DFT results

We ran r2SCAN+rVV10 on polar orthorhombic (Pca21) ZrO2 with uncompensated vacancies on 1.56% of the O sites (clamped to the polar phase's (001) plane at +2% biaxial strain, in its own lowest orientation, Zr32O63 cell) (remark: not checked against measurements) and found that its min(a$_{pc}$, b$_{pc}$, c$_{pc}$) is 4.997 Å, its median of the three pseudocubic lattice parameters is 5.163 Å and its largest of the three pseudocubic cell lengths is 5.375 Å. When tetragonal (P42/nmc) Hf$_{0.5}$Zr$_{0.5}$O$_2$ co-doped with 6.25 at.% Ge and 6.25 at.% Ce (cation basis) (stress-free, one quasi-random Hf14Zr14Ge2Ce2O64 cell) is calculated with LDA (remark: not checked against measurements), the min(a$_{pc}$, b$_{pc}$, c$_{pc}$) is 5.040 Å, the median of the three pseudocubic lattice parameters is 5.065 Å and the largest of the three pseudocubic cell lengths is 5.072 Å. We ran PBEsol on antipolar orthorhombic Pbca ZrO$_2$ with an indium cation fraction of 6.25% and a compensating oxygen-vacancy concentration of 1.56% of O sites (clamped to the polar phase's (001) plane at 0% biaxial strain, in its own lowest orientation, one quasi-random Zr30In2O63 cell) (remark: not checked against measurements) and found that its min(a$_{pc}$, b$_{pc}$, c$_{pc}$) is 5.038 Å, its median of the three pseudocubic lattice parameters is 5.060 Å and its largest of the three pseudocubic cell lengths is 5.257 Å. When tetragonal (P42/nmc) HfO$_2$ co-doped with Al on 3.12% and Y on 3.12% of the cation sites, with compensating vacancies on 1.56% of the O sites (stress-free, one quasi-random Hf30AlYO63 cell) is calculated with LDA (remark: not checked against measurements; the tetragonal cell is distorted, and is tetragonal only on average), the min(a$_{pc}$, b$_{pc}$, c$_{pc}$) is 5.019 Å, the median of the three pseudocubic lattice parameters is 5.031 Å and the largest of the three pseudocubic cell lengths is 5.110 Å. We ran r2SCAN on antipolar orthorhombic (Pbca) Hf0.5Zr0.5O2 with Sr on 3.12% of the cation sites and compensating vacancies on 1.56% of the O sites (clamped to the polar phase's (111) plane at +1% biaxial strain, in its own lowest orientation, one quasi-random Zr16Hf15SrO63 cell) (remark: not checked against measurements) and found that its min(a$_{pc}$, b$_{pc}$, c$_{pc}$) is 5.071 Å, its median of the three pseudocubic lattice parameters is 5.126 Å and its largest of the three pseudocubic cell lengths is 5.292 Å. When antipolar o-Hf$_{0.5}$Zr$_{0.5}$O$_2$ (Pbca) with Sn substituted at 6.25% of the cation sites (clamped to the polar phase's (001) plane at 0% biaxial strain, in its own lowest orientation, one quasi-random Hf15Zr15Sn2O64 cell) is calculated with PBEsol (remark: not checked against measurements), the min(a$_{pc}$, b$_{pc}$, c$_{pc}$) is 5.009 Å, the median of the three pseudocubic lattice parameters is 5.033 Å and the largest of the three pseudocubic cell lengths is 5.248 Å. We ran PBEsol on tetragonal (P42/nmc) ZrO2 with Al on 12.5% of the cation sites and compensating vacancies on 3.12% of the O sites (clamped to the polar phase's (111) plane at +2% biaxial strain, in its own lowest orientation, one quasi-random Zr28Al4O62 cell) (remark: not checked against measurements; the tetragonal cell is distorted, and is tetragonal only on average) and found that its min(a$_{pc}$, b$_{pc}$, c$_{pc}$) is 5.072 Å, its median of the three pseudocubic lattice parameters is 5.091 Å and its largest of the three pseudocubic cell lengths is 5.214 Å. We ran LDA on cation-anion co-doped m-Hf$_{0.5}$Zr$_{0.5}$O$_2$ (P21/c), Y on 6.25% of cation sites, Cl on 3.12% of anion sites (stress-free, one quasi-random Hf15Zr15Y2O62Cl2 cell) (remark: not checked against measurements) and found that its min(a$_{pc}$, b$_{pc}$, c$_{pc}$) is 5.092 Å, its median of the three pseudocubic lattice parameters is 5.212 Å and its largest of the three pseudocubic cell lengths is 5.228 Å.